First-principles data

At the DFT-HSE06 level, the (110) surface of Mg2V2O7 in C2/m (15.1 Å film) shows a surface energy γ of 0.51 J/m². At the EAM (force field) level, the (100) surface of W2CoPt in I4/mmm (9.4 Å film) shows a surface energy γ of 2.45 J/m².